Calculations on K₂BaSnTe₄ in I4̄2m with r2SCAN+rVV10 yield a K 3p orbital occupancy per atom of 6.0, a DOS-weighted average of E − E_VBM over occupied K 3p states of -13.67 eV, a Ba 5p orbital occupancy per atom of 6.0, a DOS-weighted average of E − E_VBM over occupied Ba 5p states of -13.16 eV, a Sn 5s orbital occupancy per atom of 1.4 and a DOS-weighted average of E − E_VBM over occupied Sn 5s states of -7.47 eV. With r²SCAN, we obtain for Na₂Mg₂RuH₈ in Pbam a Ru 4d orbital occupancy per atom of 7.8, a DOS-weighted average of E − E_VBM over occupied Ru 4d states of -1.34 eV, a H 1s orbital occupancy per atom of 1.4 and a DOS-weighted average of E − E_VBM over occupied H 1s states of -3.03 eV. Calculations on ScHfIrPt in F4̄3m with r²SCAN yield a Pt 5d orbital occupancy per atom of 8.9 and a platinum 5d band centre (filled states only, Fermi level at zero) of -4.21 eV. With r²SCAN, we obtain for Pd₂Pt₆In in C2/m a Pd 4d orbital occupancy per atom of 9.3, a palladium 4d band centre (filled states only, Fermi level at zero) of -2.73 eV, a Pt 5d orbital occupancy per atom of 9.0, a platinum 5d band centre (filled states only, Fermi level at zero) of -3.21 eV, an In 5s orbital occupancy per atom of 1.0 and an indium 5s band centre (filled states only, Fermi level at zero) of -7.28 eV. Calculations on Ac2(CN2)NCl in Cmmm with r²SCAN yield an Ac 6d orbital occupancy per atom of 1.4, a DOS-weighted average of E − E_VBM over occupied Ac 6d states of -3.12 eV, an Ac 5f orbital occupancy per atom of 0.4, a DOS-weighted average of E − E_VBM over occupied Ac 5f states of -2.84 eV, a C 2p orbital occupancy per atom of 1.9 and a DOS-weighted average of E − E_VBM over occupied C 2p states of -6.07 eV. With r²SCAN, we obtain for NaTlN in C2/m a Tl 6s orbital occupancy per atom of 1.5, a thallium 6s band centre (filled states only, Fermi level at zero) of -5.90 eV, a Tl 6p orbital occupancy per atom of 1.8, a thallium 6p band centre (filled states only, Fermi level at zero) of -2.42 eV, a N 2p orbital occupancy per atom of 3.5 and a nitrogen 2p band centre (filled states only, Fermi level at zero) of -7.57 eV. Calculations on LaZrIr₂Al in I4̄m2 with r²SCAN yield a La 5d orbital occupancy per atom of 2.1, a lanthanum 5d band centre (filled states only, Fermi level at zero) of -2.73 eV, a La 4f orbital occupancy per atom of 0.2, a lanthanum 4f band centre (filled states only, Fermi level at zero) of -2.20 eV, a Zr 4d orbital occupancy per atom of 3.0 and a zirconium 4d band centre (filled states only, Fermi level at zero) of -2.81 eV. Calculations on RbAgHg₂Br₆ in C2/c with r2SCAN+rVV10 yield a Br 4p orbital occupancy per atom of 5.6 and a DOS-weighted average of E − E_VBM over occupied Br 4p states of -1.84 eV. With r2SCAN+rVV10, we obtain for La2AuTe in R-3m a La 5d orbital occupancy per atom of 2.1, a lanthanum 5d band centre (filled states only, Fermi level at zero) of -2.41 eV, a La 4f orbital occupancy per atom of 0.2, a lanthanum 4f band centre (filled states only, Fermi level at zero) of -2.31 eV, an Au 5d orbital occupancy per atom of 9.5 and a gold 5d band centre (filled states only, Fermi level at zero) of -5.13 eV. Calculations on SiO₂ in Imma with r²SCAN yield a Si 3p orbital occupancy per atom of 0.9, a DOS-weighted average of E − E_VBM over occupied Si 3p states of -4.78 eV, an O 2p orbital occupancy per atom of 5.2 and a DOS-weighted average of E − E_VBM over occupied O 2p states of -2.90 eV. Calculations on ordered WTe₀.₅Se₁.₅ in P3m1 with r2SCAN+rVV10 yield a W 5d orbital occupancy per atom of 5.0, a DOS-weighted average of E − E_VBM over occupied W 5d states of -3.08 eV, a Te 5s orbital occupancy per atom of 1.8, a DOS-weighted average of E − E_VBM over occupied Te 5s states of -11.59 eV, a Te 5p orbital occupancy per atom of 4.1 and a DOS-weighted average of E − E_VBM over occupied Te 5p states of -3.55 eV. With r²SCAN, we obtain for Cd₄Be₃Si₃O₁₂S in P4̄3n a Cd 4d orbital occupancy per atom of 9.9, a DOS-weighted average of E − E_VBM over occupied Cd 4d states of -6.08 eV, a Si 3p orbital occupancy per atom of 0.9, a DOS-weighted average of E − E_VBM over occupied Si 3p states of -3.71 eV, an O 2p orbital occupancy per atom of 5.2 and a DOS-weighted average of E − E_VBM over occupied O 2p states of -2.27 eV. With r2SCAN+rVV10, we obtain for Ga2SbSe4 in P4/nnc a Ga 4s orbital occupancy per atom of 1.0, a DOS-weighted average of E − E_VBM over occupied Ga 4s states of -7.00 eV, a Ga 4p orbital occupancy per atom of 1.7, a Sb 5s orbital occupancy per atom of 1.9, a DOS-weighted average of E − E_VBM over occupied Sb 5s states of -7.95 eV and a Sb 5p orbital occupancy per atom of 2.6. With r²SCAN, we obtain for Ag7In4Ga in C2/m an Ag 4d orbital occupancy per atom of 9.8, a silver 4d band centre (filled states only, Fermi level at zero) of -5.31 eV, an In 5s orbital occupancy per atom of 1.3, an indium 5s band centre (filled states only, Fermi level at zero) of -5.65 eV, an In 5p orbital occupancy per atom of 2.3 and an indium 5p band centre (filled states only, Fermi level at zero) of -3.39 eV. Calculations on V₁₂MoGe₃ in Pmmm with r²SCAN yield a Ge 4p orbital occupancy per atom of 3.3 and a germanium 4p band centre (filled states only, Fermi level at zero) of -3.68 eV. With r2SCAN+rVV10, we obtain for NpI₂Cl₃ in Imm2 a Np 6d orbital occupancy per atom of 2.4, a Np 5f orbital occupancy per atom of 3.9, a DOS-weighted average of E − E_VBM over occupied Np 5f states of -1.34 eV, an I 5p orbital occupancy per atom of 5.0, a DOS-weighted average of E − E_VBM over occupied I 5p states of -1.25 eV and a Cl 3p orbital occupancy per atom of 5.2.